First-principles data

Formula, Functional, Shortest Ir_ads–Ir_surf distance [Å], Intra-adsorbate Ir–H bond length [Å]
IrH adsorbed on the Ir(111) surface, rev-vdW-DF2, 2.45, 1.63